Computed values

When tetragonal FeCuLuBaO₅ [P4mm] is calculated with r²SCAN+U, the Ba 5p orbital occupancy per atom is 5.9, the occupied Ba 5p band center relative to the valence band maximum is -11.42 eV, the Lu 5d orbital occupancy per atom is 1.2, the occupied Lu 5d band center relative to the valence band maximum is -3.65 eV, the Lu 4f orbital occupancy per atom is 14 and the occupied Lu 4f band center relative to the valence band maximum is -2.78 eV.
When triclinic C₁₂H₁₁NO₃ [P1̄] is calculated with r²SCAN+rVV10, the C 2p orbital occupancy per atom is 2.7, the occupied C 2p band center relative to the valence band maximum is -4.52 eV, the H 1s orbital occupancy per atom is 0.7, the occupied H 1s band center relative to the valence band maximum is -5.28 eV, the O 2p orbital occupancy per atom is 4.5 and the occupied O 2p band center relative to the valence band maximum is -3.28 eV.